Simulation summary

We ran SevenNet-l3i5 (machine-learned potential) on rhombohedral Ta2NbN3 (#155) (under biaxial strain of -0.8% in the (10-10) plane) and found that its lowest zone-center optical phonon frequency (negative if imaginary) is 155.4 cm⁻¹.
When orthorhombic SnSi3C4 (#25) is calculated with GFN1-xTB (tight binding), the lowest zone-center optical phonon frequency (negative if imaginary) is 143.9 cm⁻¹.
When tetragonal In2GaP3 (#119) is calculated with PET-OMAD-S (machine-learned potential), the lowest zone-center optical phonon frequency (negative if imaginary) is 63.00 cm⁻¹.
We ran PET-MAD-S 1.6+D3(BJ) (machine-learned potential) on tetragonal KNaSe (#129) and found that its lowest zone-center optical phonon frequency (negative if imaginary) is 83.69 cm⁻¹.